DFT results

short-circuited TaN(111)/Al₀.₆₇Sc₀.₃₃N(0001)/TaN(111) capacitor with a wurtzite film and Ta-terminated electrodes, 8 cation planes thick, ordered alloy with zigzag chains of the rarer cation, rock-salt TaN strained to fit the film, abrupt single-domain model, polarized from bottom to top, with one N vacancy in the outermost layer at the bottom interface, one per 55 Å², neutral cell, planes counted from the interface that the polarization points away from | r2SCAN+rVV10 (remark: not checked against measurements; the electrode is strained by up to 5.4%; an electrode reconstructed) | N(EF) in cation plane 1 0.043 per eV per cation | N(EF) in cation plane 2 0.0047 per eV per cation | N(EF) in cation plane 3 0.00065 per eV per cation | N(EF) in cation plane 4 0.00011 per eV per cation | N(EF) in cation plane 5 0.00015 per eV per cation | N(EF) in cation plane 6 0.0014 per eV per cation
H interstitial in amorphous In-Sn-O (In:Sn = 1:1), site-averaged | HSE06 (relaxed in HSE06) (remark: a learned potential made the glass; probably too shallow; leaves out levels buried in the valence band, so may be too shallow) | occupied Kohn–Sham level of H with respect to the conduction-band bottom at charge -1 -1.76 eV
OH-terminated m-ZrO₂(001) (7.5 bridging OH nm⁻²), adsorbed product of the step O-H* + AlCl3 → O-AlCl2* + HCl, θ = 0.93 nm⁻² | r2SCAN on r2SCAN+rVV10 geometries (remark: the product may have lower forms) | vacuum-level shift upon adsorption (vs. the adsorbate-free surface) 0.91 eV
wurtzite GaN with Mg on 12.5% of the cation sites and Sn on 12.5% of the cation sites, stress-free, one quasi-random Ga36Mg6Sn6N48 cell | r2SCAN+rVV10 | effective coordination of N atoms 3.9 | mean bond length at N sites 1.973 angstrom
monoclinic HfO₂, Os-on-Hf substitution, charge +1, spin 3/2, about C1 symmetry, nucleus: Os with 6 O at 1.89 to 2.05 Å, part of the defect and with the most spin | HSE06 | atomic spin population (Voronoi partitioning) 2.133 electrons | net s-electron spin within the atom's projector augmented-wave sphere 0.117 electrons | site-projected net spin of p character (PAW sphere) 0.018 electrons | d-orbital spin population in the atom's PAW sphere 2.128 electrons | Nf↑ − Nf↓ in the atom's PAW sphere -0.016 electrons
HBr/α-cristobalite SiO₂(101) with 4.9 Si–H nm⁻², undissociated, 0.61 molecules/nm² | r2SCAN+rVV10 (remark: not checked against measurements) | adsorbate binding energy Eb (more negative = stronger binding) -0.25 eV
ZB GaAs, defect pair of a N-on-As substitution and a Ga-on-As antisite defect, charge +1, spin 1/2, about C1 symmetry, nucleus: As with 4 Ga at 2.44 to 2.47 Å, 4.16 Å from the atom with the most spin | DD-PBE0 on HSE06 geometries (remark: the isotropic part lacks core polarization) | isotropic hyperfine coupling to arsenic-75 13.5 MHz | axial hyperfine interaction parameter b for ⁷⁵As (where A∥ = a + 2b) 17.7 MHz
the reaction Ru(C2H5)Cp(CO)2* → Ru(CH3CH)Cp(CO)2* + H* on Ru(0001) precovered with 5.0 C2H5 per nm², 1.59 nm² cell | RPBE//rev-vdW-DF2 (remark: the layer rearranges into a higher form than its reference, and a lower one may exist; the search may have missed a lower arrangement of the layer; it binds differently on the clean surface) | difference in gas-referenced transition-state energy between the covered and clean surfaces (covered − clean) 3.26 eV
tetragonal SrTiO3 [I4/mcm], Os on Ti's site, charge +2, spin 1, about C1 symmetry, nucleus: O with 1 Os at 1.96 Å, 1 Ti at 1.98 Å and 2 Sr at 2.74 to 2.75 Å, 1.96 Å from the atom with the most spin | DD-PBE0 on HSE06 geometries (remark: some of the distortion may be the host's own) | ¹⁷O A_iso -1.23 MHz | anisotropic ¹⁷O hyperfine coupling constant b (A∥ = a + 2b) 4.45 MHz | e²qQ/h for ¹⁷O -4.27 MHz | atomic spin population (Voronoi partitioning) 0.114 electrons
atomic F on the Rh(100) surface, 1.7 F atoms/nm², most stable site | RPBE on rescaled rev-vdW-DF2 geometries (remark: the same calculation in rev-vdW-DF2 missed its lab check on pure metals) | adsorption energy of F from gaseous HF with release of ½ H₂(g), negative for exothermic adsorption 0.05 eV
ring opening of adsorbed cyclo[CCCH₂CH₂CH(O)CCHCH] to CHCHCCH(O)CH₂CH₂CC* on Ir(100) | RPBE//rev-vdW-DF2 (remark: not checked against measurements) | ΔE of reaction with adsorbates at infinite separation -0.90 eV
a-InGaO (In:Ga = 1:2), H atom (of a hydroxyl; nearest O at 0.999 and 1.55 Å; its O has Ga at 1.86 Å (which has 4 O), Ga at 1.90 Å (4 O)) at interstitial H (charge -1; as a hydroxyl; nearest metals Ga at 2.4 Å, Ga at 2.5 Å, Ga at 2.5 Å, In at 2.9 Å and Ga at 3.2 Å) | r²SCAN (remark: such values missed their lab check, which had only other elements; a learned potential made the glass; metals trap two of the electrons, and in HSE06 such forms are almost never as stable as charge +1) | electric quadrupole coupling constant C_Q of the ²H nucleus 0.192 MHz | η (EFG) 0.05